Simulation summary

Ge2 Nb1 Zr2 in P4/mbm
functional: DFT-r2SCAN
Vzz at the Zr nucleus: -3.24 ×10²¹ V/m²
η of the EFG at Zr: 0.74
absolute value of the nuclear quadrupole coupling constant of zirconium: 13.8 MHz
max. NQR freq. (Zr): 3.81 MHz
Vzz at the Nb nucleus: 0.67 ×10²¹ V/m²
η of the EFG at Nb: 0.00

Ac1 Cl1 S1 in P2_1/c
functional: r2SCAN+rVV10
Vzz at the Cl nucleus: -3.31 ×10²¹ V/m²
η of the EFG at Cl: 0.85
absolute value of the nuclear quadrupole coupling constant of chlorine: 6.55 MHz
max. NQR freq. (Cl): 3.64 MHz

Ca1 O3 Ru1 in R-3
functional: DFT-r2SCAN
Vzz at the Ca nucleus: 0.88 ×10²¹ V/m²
η of the EFG at Ca: 0.00
absolute value of the nuclear quadrupole coupling constant of calcium: 0.865 MHz
max. NQR freq. (Ca): 0.185 MHz
Vzz at the Ru nucleus: -17.4 ×10²¹ V/m²
η of the EFG at Ru: 0.00

In1 Mn1 Pd1 Rh1 in I-4m2
functional: DFT-r2SCAN
Vzz at the Mn nucleus: -1.13 ×10²¹ V/m²
η of the EFG at Mn: 0.00
absolute value of the nuclear quadrupole coupling constant of manganese: 9.03 MHz
max. NQR freq. (Mn): 2.71 MHz
Vzz at the Rh nucleus: 3.68 ×10²¹ V/m²
η of the EFG at Rh: 0.00

As2 Mn3 Si1 Ti3 in P-62m
functional: DFT-r2SCAN
Vzz at the Ti nucleus: -3.28 ×10²¹ V/m²
η of the EFG at Ti: 0.37
absolute value of the nuclear quadrupole coupling constant of titanium: 19.6 MHz
max. NQR freq. (Ti): 4.14 MHz
Vzz at the Mn nucleus: 0.94 ×10²¹ V/m²
η of the EFG at Mn: 0.30

Ca1 Fe1 La1 Mn1 O6 in Pc
functional: r2SCAN+U
Vzz at the Ca nucleus: -1.96 ×10²¹ V/m²
η of the EFG at Ca: 0.41
absolute value of the nuclear quadrupole coupling constant of calcium: 1.93 MHz
max. NQR freq. (Ca): 0.407 MHz
Vzz at the La nucleus: -9.55 ×10²¹ V/m²
η of the EFG at La: 0.53

Ca3 N6 Pa2 Zr1 in C2/m
functional: DFT-r2SCAN
Vzz at the Zr nucleus: 3.93 ×10²¹ V/m²
η of the EFG at Zr: 0.01
absolute value of the nuclear quadrupole coupling constant of zirconium: 16.7 MHz
max. NQR freq. (Zr): 5.02 MHz

Co1 La2 O6 Sc1 in Fm-3m
functional: r2SCAN+U
Vzz at the La nucleus: 0.00 ×10²¹ V/m²
Vzz at the Co nucleus: 0.00 ×10²¹ V/m²
Vzz at the Sc nucleus: 0.00 ×10²¹ V/m²
Vzz at the O nucleus: 2.98 ×10²¹ V/m²
η of the EFG at O: 0.00
absolute value of the nuclear quadrupole coupling constant of oxygen: 1.84 MHz

C1 Ta1 V3 in Pnma
functional: DFT-r2SCAN
Vzz at the Ta nucleus: -5.75 ×10²¹ V/m²
η of the EFG at Ta: 0.76
absolute value of the nuclear quadrupole coupling constant of tantalum: 441 MHz
max. NQR freq. (Ta): 88.6 MHz
Vzz at the C nucleus: 0.41 ×10²¹ V/m²
η of the EFG at C: 0.06

Br1 Ca1 Cl3 Rb2 in Immm
functional: r2SCAN+rVV10
Vzz at the Rb nucleus: -2.67 ×10²¹ V/m²
η of the EFG at Rb: 0.18
absolute value of the nuclear quadrupole coupling constant of rubidium: 8.63 MHz
max. NQR freq. (Rb): 4.34 MHz
Vzz at the Ca nucleus: 1.18 ×10²¹ V/m²
η of the EFG at Ca: 0.65

Ge1 H1 O5 P1 in P2_1/c
functional: DFT-r2SCAN
Vzz at the Ge nucleus: 2.28 ×10²¹ V/m²
η of the EFG at Ge: 0.63
absolute value of the nuclear quadrupole coupling constant of germanium: 10.8 MHz
max. NQR freq. (Ge): 1.74 MHz
Vzz at the H nucleus: 3.60 ×10²¹ V/m²
η of the EFG at H: 0.16

As2 Pb2 Po5 in P-3m1
functional: r2SCAN+rVV10
Vzz at the Pb nucleus: -1.09 ×10²¹ V/m²
η of the EFG at Pb: 0.00
Vzz at the As nucleus: -2.32 ×10²¹ V/m²
η of the EFG at As: 0.00
absolute value of the nuclear quadrupole coupling constant of arsenic: 17.4 MHz
max. NQR freq. (As): 8.71 MHz